First-principles data

* tetragonal UCoGa₅ (P4/mmm), +2% uniaxial deformation along [001]: r2SCAN+SOC theoretical bandgap energy 0.00 eV [experimental value: unstrained UCoGa5 (P4/mmm): band gap = 0 eV (a metal, no gap)]